First-principles data

According to r²SCAN, a (100)-oriented surface of Nb3N (space group Pnma) (5.5 Å slab) has an electronic density of states near the Fermi level (within about 0.2 eV) of 0.524 states/eV per atom. At the HSE level, a (311)-oriented surface of PtIn2 (space group Fm-3m) (3.8 Å slab) shows an electronic density of states near the Fermi level (within about 0.2 eV) of 0.689 states/eV per atom. According to GGA-PBEsol, the (110) surface of MgSc2Fe (space group P4/mmm) (8.8 Å film) has an electronic density of states near the Fermi level (within about 0.2 eV) of 1.133 states/eV per atom. According to r2SCAN+D3(BJ)-ATM, a (111)-oriented surface of Nb2Ru6B (space group Fm-3m) (18.2 Å slab) has an electronic density of states near the Fermi level (within about 0.2 eV) of 0.817 states/eV per atom. At the r²SCAN level, a (101)-oriented surface of Mg2HfZn3 (space group P4/mmm) (12.0 Å slab) shows an electronic density of states near the Fermi level (within about 0.2 eV) of 0.491 states/eV per atom. At the GGA-PBEsol level, a (100)-oriented surface of La3Pt3Ni (space group Imm2) (8.1 Å slab) shows an electronic density of states near the Fermi level (within about 0.2 eV) of 0.674 states/eV per atom. At the EV93 level, IrZnGa (space group P-62m) shows an electronic density of states near the Fermi level (within about 0.2 eV) of 0.360 states/eV per atom. At the GGA-PBEsol level, Sc4Pt2Ag (space group R-3m) shows an electronic density of states near the Fermi level (within about 0.2 eV) of 0.819 states/eV per atom, a Hill shear modulus of 29.48 GPa, an E_VRH of 81.22 GPa, a C11 of 146.5 GPa, a C12 of 107.5 GPa and a C13 of 81.86 GPa. According to r2SCAN+SOC, ScHfIr2 (space group P4/mmm) has an electronic density of states near the Fermi level (within about 0.2 eV) of 0.435 states/eV per atom and an average Fermi velocity of 5.339 10⁵ m/s. According to DFT-LDA, a (010)-oriented surface of SrPt2InSb (space group P21/m) (9.0 Å slab) has an electronic density of states near the Fermi level (within about 0.2 eV) of 0.512 states/eV per atom. According to rev-vdW-DF2, the (110) surface of La2ZnIn (space group P4/mmm) (13.3 Å film) has an electronic density of states near the Fermi level (within about 0.2 eV) of 1.025 states/eV per atom. According to r²SCAN, a (001)-oriented surface of NbMoSi (space group Pnma) (16.1 Å slab) has an electronic density of states near the Fermi level (within about 0.2 eV) of 0.743 states/eV per atom. According to GGA-PBEsol, Zr3Au (space group P4/mmm) has an electronic density of states near the Fermi level (within about 0.2 eV) of 0.731 states/eV per atom. According to r²SCAN, PrCoGe (space group P4/nmm) has an electronic density of states near the Fermi level (within about 0.2 eV) of 1.240 states/eV per atom, a spin polarisation near the Fermi level of 66.93 % and a largest local magnetic moment (spin contribution) of 1.905 μ_B. According to SCAN+rVV10, a (100)-oriented surface of V7Mo2 (space group C2/m) (9.0 Å slab) has an electronic density of states near the Fermi level (within about 0.2 eV) of 1.093 states/eV per atom. At the OFR2 level, Ti5AuIn4 (space group P4/mmm) shows an electronic density of states near the Fermi level (within about 0.2 eV) of 0.839 states/eV per atom. According to DFT-LDA, a thin film exposing the (101) face of Sc5Pd4Al (roughly 10 Å in thickness, a {510} face of the cubic parent, outermost palladium substituted with gold) has an electronic density of states near the Fermi level (within about 0.2 eV) of 0.808 states/eV per atom. At the DFT-LDA level, the (100) surface of NiAl2 (space group C2/m) (6.4 Å film) (remark: doubtful) shows an electronic density of states near the Fermi level (within about 0.2 eV) of 0.475 states/eV per atom. At the HISS level, a (11-20)-oriented surface of La3Bi2S (space group P-3m1) (6.7 Å slab) shows an electronic density of states near the Fermi level (within about 0.2 eV) of 0.319 states/eV per atom. At the GAM level, a (001)-oriented surface of Zr2Sn (space group I4/mmm) (14.3 Å slab) shows an electronic density of states near the Fermi level (within about 0.2 eV) of 1.695 states/eV per atom. According to r2SCAN+SOC, the (001) surface of Cs2AgF4 (space group I4/mmm) (14.4 Å film) has an electronic density of states near the Fermi level (within about 0.2 eV) of 0.461 states/eV per atom. According to DFT-LDA, a thin film exposing the (110) face of TiW2Mn (around 9 Å in thickness) has an electronic density of states near the Fermi level (within about 0.2 eV) of 1.037 states/eV per atom, a spin polarisation near the Fermi level of -5.59 % and a largest local magnetic moment (spin contribution) of 1.321 μ_B. According to mBEEF, a sheet of V2CAs2 (space group R-3m) (2 layers) has an electronic density of states near the Fermi level (within about 0.2 eV) of 0.637 states/eV per atom. According to GGA-PBEsol, a (11-20)-oriented surface of TiTaC (space group P3m1) (7.6 Å slab) has an electronic density of states near the Fermi level (within about 0.2 eV) of 0.763 states/eV per atom.